Calculated properties

crystal	case	functional	remark	lower limit of log10 of the uptake rate on Cu(111) over that on SiOCH (250 °C)	lower limit of log10 of the uptake rate on Cu(111) over that on SiOCH (350 °C)	upper limit of log10 of the uptake rate on Cu(111) over that on SiOCH (250 °C)	upper limit of log10 of the uptake rate on Cu(111) over that on SiOCH (350 °C)
clean Cu(111) vs. methylated amorphous SiO₂ as a proxy for SiOCH, with Si-CH₃ and OH densities of 2.8 and 1.4 nm⁻²	initial uptake of AlCl3 with no inhibitor, p_precursor = 10 Pa	transition-state theory on r2SCAN+rVV10 (no better than guessing on published processes)	this method missed its lab check on sticking probabilities; first steps on ideal surfaces, not a film's selectivity; one patch of a glass that a learned potential made; the limits are for a further step that takes 1 s or no time; the slab may have a lower form; this approach missed its lab check on selectivity; uptake on Cu(111) may be too high	-1.7	-3.8	0.0	0.1